First-principles data

- WTaN (P4/nmm), (100) surface, 4.6-Å-thick slab: HSE06 vacuum work function 4.2 eV